First-principles data

Within DD-PBE0 on HSE06 geometries, B on Si's site in 4H-SiC in P63mc (4H polytype, charge 0, spin 1/2, on the hexagonal site of Si, about Cs symmetry, nucleus: C with 1 B at 1.65 Å and 3 Si at 1.91 to 1.92 Å, 3.12 Å from the atom with the most spin, mean of 2 alike) is found to have an A_iso(¹³C) of 7.12 MHz, a dipolar part of the ¹³C hyperfine interaction, (A∥ − A_iso)/2 of 4.55 MHz and an integrated spin magnetization in the atom's Voronoi volume of 0.040 electrons.